Computed values

According to transition-state theory on PBEsol, a lone Fe adatom at a square-microfaceted A step on Rh(111) (remark: the same calculation in r2SCAN+rVV10 missed its lab check on barriers) has a hopping rate per path for step descent at 25 °C of 210 s⁻¹, a hopping rate per path for step descent at 100 °C of 23000 s⁻¹, a hopping rate per path for step descent at 250 °C of 4.7e+06 s⁻¹ and a hopping rate per path for step descent at 400 °C of 9.1e+07 s⁻¹. At the transition-state theory on PBEsol level, a single Bi adatom at an A step (with a square microfacet) of Pt(111) (remark: the same calculation in r2SCAN+rVV10 missed its lab check on barriers) shows a hopping rate per path for step descent at 25 °C of 490 s⁻¹, a hopping rate per path for step descent at 100 °C of 39000 s⁻¹, a hopping rate per path for step descent at 250 °C of 5.8e+06 s⁻¹ and a hopping rate per path for step descent at 400 °C of 9.3e+07 s⁻¹. According to transition-state theory on r²SCAN+rVV10 with PBEsol's prefactor, a single In adatom at a triangular-microfacet step edge (B step) on the (111) face of Pd (remark: this method missed its lab check on barriers; the slab's magnetism may be an artefact) has a hopping rate per path for step descent at 25 °C of 78000 s⁻¹, a hopping rate per path for step descent at 100 °C of 2.2e+06 s⁻¹, a hopping rate per path for step descent at 250 °C of 1e+08 s⁻¹ and a hopping rate per path for step descent at 400 °C of 8.5e+08 s⁻¹.